Simulation summary

## (101) surface of α-cristobalite SiO2 with a single-silanol density of 4.9 nm⁻², etch step (*O)2Si(OH)2 + H2O(g) → (*O)Si(OH)3 + *OH (H2O breaking the Si-O back bond; once the site has reacted with 1 H2O), in-plane cell area of 1.63 nm²
RPBE//r2SCAN+rVV10 results
remark: not checked against measurements
E_ads = E(surface + reactant) − E(surface) − E(reactant): -0.40 eV
energy of reaction (infinitely separated reactants to product): 0.25 eV
reaction energy E_rxn of product formation at the best site located, referenced to infinitely separated reactants: 0.15 eV

## clean Si(111)-(2×2) with adatoms, reaction Ge2H6(g) → GeH3* + GeH3* (dissociative adsorption; GeH3 goes to the Si rest atom and GeH3 to the Si adatom) at an adatom and the nearest rest atom (bare Si and bare Si), surface supercell of 1.54 nm²
r2SCAN+rVV10 results
remark: not checked against measurements
adsorption energy before reaction, E(adsorbed) − E(separated): -0.38 eV
E_rxn (product vs. separated reactants): -2.18 eV

## Cl-terminated Si0.5Ge0.5(100)-(2×1) surface with one Cl per dimer atom, etch step (*Ge)(*GeCl)(*Si)SiCl + Cl2(g) → (*Ge)(*Si)SiCl2 + *GeCl2 (Cl2 breaking the Si-Ge dimer bond), cell area 1.22 nm²
r2SCAN+rVV10 results
remark: not checked against measurements; one random arrangement of the alloy
E_ads of the reactant prior to reaction (more negative = stronger binding): -0.21 eV
product energy with respect to the separated reactants: -1.75 eV
reaction energy ΔE = E(product) − E(separated reactants), most favorable site found: -1.84 eV

## β-Si3N4(0001) with 6.0 NH2 and 6.0 NH per nm², etch step (*N)2(*NH)GeF + HCl(g) → (*N)2GeClF···*NH2 (HCl adding across the Ge-N back bond (to *NH); Ge in place of the reacting Si atom), 1.50 nm² cell
r2SCAN+rVV10 results
remark: not checked against measurements; a proton is already shared or passed in the adsorbed state
E_ads = E(surface + reactant) − E(surface) − E(reactant): -1.03 eV

## 4H-polytype SiC, (0001) surface with bilayer steps, remaining dangling bonds terminated by H, reaction N2(g) → N2* (addition to dangling bonds; one N atom bonds to each site) at an atom of a step's edge and a top atom bonded to it (bare C and bare Si), surface supercell of 2.62 nm²
HSE06-D3(BJ)//r2SCAN+rVV10 results
remark: not checked against measurements
adsorption energy before reaction, E(adsorbed) − E(separated): -0.26 eV
E_rxn (product vs. separated reactants): 0.83 eV